Simulation summary

The (010) facet of CIPS (copper indium phosphorus sulfide) (Cc) was studied in r2SCAN+rVV10 (remark: perhaps lowered by a distortion), where its surface energy σ equals 0.45 J m-2.
Within r2SCAN+rVV10, tetragonal Li5In10As (P4/mmm) is found to have a magnetic moment of 0.00 Bohr magnetons per atom.